According to r²SCAN, Sc2Ta2GaAs [F222] has an atomic volume of 18.0 Å^3/atom.